[r²SCAN+U+rVV10] BaMnBr6 [#15]: effective density of states at the valence band edge at 300 K = 1.4e+20 per cm³, valence-band separation Ev1 − Ev2 within the VBM spin channel = 0.00 eV, ΔE to VB top of opposite spin = 0.15 eV
[DFT-r2SCAN] FrK2Yb(PO4)2 [#164]: effective density of states at the valence band edge at 300 K = 8.6e+20 per cm³, valence-band separation Ev1 − Ev2 within the VBM spin channel = 0.00 eV, ΔE to VB top of opposite spin = 0.16 eV